First-principles data

MgZn4O5 in C2/m, #12 (+1.5% uniaxial strain along [001]) was studied in r2SCAN+D4, where its m_e* equals 0.25 m₀. Within DFT-PBEsol, CsCu2Br3 in Cmcm, #63 (on the lattice of CsCu2Cl3) is found to have a m_e* of 0.31 m₀. CdZnTe2 in P3m1, #156 (-1% uniaxial strain along [11-20]) was studied in DFT-PBE, where its m_e* equals 0.06 m₀. InGaAlN3 in P63mc was studied in DFT-r2SCAN, where its m_e* equals 0.17 m₀. Within DFT-PBE, high-temperature tetragonal niobium oxyphosphate (+6.75% shear strain between [001] and [100]) is found to have a m_e* of 1.73 m₀. When unstrained TlBr (cubic, Pm-3m) is measured, the electron mass is 0.5 m_e (polaron). Within DFT-PBE, CsCl-type thallium(I) bromide in Pm-3m, #221 (on the lattice of TlI) is found to have a m_e* of 0.24 m₀. Within PBE+D4, RbLi2Sb in Fm-3m, #225 is found to have a m_e* of 0.42 m₀. Ba3HfZr2O9 in Cmm2, #35 (on the lattice of Ba3HfTi2O9) was studied in DFT-PBEsol, where its m_e* equals 0.45 m₀. Within LAK, Mg3Hf2O7 in Cmc21, #36 (+4.5% biaxial strain in the (001) plane, other dimensions held) is found to have a m_e* of 0.41 m₀. Measurements on SiO2 (amorphous) find an electron mass of 0.5 m_e (film, tunnelling effective mass, thermally grown thin oxide, Fowler-Nordheim tunnelling). SiO2 in P1 (+1% biaxial strain in the (001) plane) was studied in DFT-PBEsol, where its m_e* equals 0.58 m₀. Within DFT-PBEsol, Rb4TiPtBr12 in P-3m1 is found to have a m_e* of 0.76 m₀. GeSi3O8 in C2/m, #12 was studied in DFT-PBEsol, where its m_e* equals 0.43 m₀. Sr2TiSnO6 in Pmm2, #25 (at 7.5 GPa) was studied in DFT (LDA) (remark: doubtful), where its m_e* equals 0.73 m₀. SbVBr8 in P2, #3 was studied in PBE+D3(BJ) (remark: doubtful: the gap is so narrow that the bands may be inverted), where its m_e* equals 1.03 m₀. Al4SbAs3 in P-43m, #215 was studied in DFT-PBEsol, where its m_e* equals 0.14 m₀. Pb3HfTi2O9 in P4/mmm, #123 was studied in DFT-PBE, where its m_e* equals 0.75 m₀. Within rev-vdW-DF2, Zn2Cd2SeTe3 in R3m, #160 is found to have a m_e* of 0.05 m₀. AgPS2 in R-3, #148 was studied in DFT-PBEsol, where its m_e* equals 1.71 m₀. Within DFT (LDA), SrCaSn2O6 in Pmma, #51 (Pmma order with 67% unlike pairs) is found to have a m_e* of 0.38 m₀. A sheet of PbPS3 (on the lattice of SnPS3) was studied in DFT-PBE, where its m_e* equals 0.85 m₀. TaO2Br (tantalum dioxybromide) in P4/mmm, #123 was studied in revPBE (remark: doubtful), where its m_e* equals 0.41 m₀. Within DFT-PBE, MgTiO3 (magnesium titanate) in R-3, #148 (on the lattice of MnTiO3) (remark: doubtful) is found to have a m_e* of 3.61 m₀. Cs2SnPbCl3Br3 in Pm was studied in LAK, where its m_e* equals 0.25 m₀. Within DFT-r2SCAN, BaSrZr2O6 in P4/mmm, #123 is found to have a m_e* of 0.51 m₀.